DFT results

With harmonic transition-state theory on r2SCAN+rVV10//rev-vdW-DF2, we obtain for HCOOH* → CHOH* + O* on ethylbenzene-precovered Mo(321) (1.2 molecules/nm²) (1.67 nm² cell, PhEt: ethylbenzene) (remark: the same calculation in rev-vdW-DF2 missed its lab check on clean surfaces' barriers) a log10(k_f/s⁻¹) at 200 °C of 7.6, a log10(k_f/s⁻¹) at 300 °C of 8.6, a log10(k_f/s⁻¹) at 400 °C of 9.3 and a log10(k_rev/s⁻¹) at 300 °C, per site at unit coverages of -2.4.